Simulation summary

With PET-OMat-S (machine-learned potential), we obtain for Sn on the Te site (Sn(Te)) in 1T-platinum ditelluride (substitution level 1/18) a substitution energy of -0.09 eV.
Calculations on the (001) surface of Ag4Cu [C2/m] (11.4 Å thin film) with HSE06 (remark: doubtful: it includes the strain energy of another functional's geometry) yield a surface energy of 0.89 J/m2.
With GGA-PBEsol, we obtain for Au on the Pb site (Au(Pb)) in K2PbSeTe [P-1] (substitution level 1/6) (remark: doubtful: it relaxed to a cell whose proportions differ from the given one's by over 8%) a substitution energy of 1.01 eV.
With PBE0-1/3, we obtain for Ba2AuSb [Fm-3m] a calculated band gap of 1.85 eV.
Calculations on a thin film exposing the (110) face of HfTi2Se (≈10-Å-thick layer, indices in the ordered crystal's lattice basis) with HISS (remark: doubtful: this k-mesh is coarse for a metal) yield a work function of 3.23 eV.
With GGA-PBEsol, we obtain for the (110) surface of MnFe2CoPt2 [P4mm] (3.7 Å thin film) a mean distance to the nearest neighbour of 2.475 Å, a distance between the film's outermost nuclei of 2.064 Å and a shortest distance between two atoms of 2.362 Å.
With HSE06, we obtain for the (010) surface of SrSbS2I [P21/m] (7.9 Å thin film) a calculated band gap of 2.66 eV.
With GGA-PBEsol, we obtain for LiCu3MnS4 [P-43m] a density of states within about 0.4 eV of the Fermi level of 0.437 states/eV per atom, a spin polarisation near the Fermi level of 95.77 % and a largest spin moment on one atom of 2.790 μB.
With LDA, we obtain for Sc6In2O [Fm-3m] (remark: doubtful: it includes the strain energy of another functional's geometry) an energy of formation of -1.10 eV/atom.
Calculations on MgZr6Al [P4/mmm] with optB88-vdW yield a density of states within about 0.4 eV of the Fermi level of 0.989 states/eV per atom.
Calculations on Rh substituting for Pd in Ca2PdH4 [I4/mmm] (1 in 5) with LDA+SOC (remark: doubtful: the moment doesn't fit the electron count, so bands are partly filled on this k-mesh) yield a calculated widest gap near the Fermi level of 0.218 eV and a calculated gap between filled and empty levels of 0.000 eV.
With optB88-vdW, we obtain for Ba3Sr2Pd [Immm] a bulk modulus of 13 GPa.